Simulation summary

Within r2SCAN+rVV10, Pb$_{2}$Ac$_{2}$O$_{7}$(111) surface (No. 227) (remark: may be polar) is found to have a surface energy per unit area of 1.23 J/m^2.